Calculated properties

bond-order (force field) predicts that tetragonal ordered Zn0.5Cd0.5Te in P-4m2 has a lowest Γ-point phonon frequency excluding acoustic modes (imaginary reported as negative) of 89.46 cm⁻¹.

r2SCAN+rVV10 predicts that trigonal Mo1 S2 Se2 W1 in P3m1 (biaxial ε∥ = +2%, (0001) plane) has a lowest Γ-point phonon frequency excluding acoustic modes (imaginary reported as negative) of 15.73 cm⁻¹.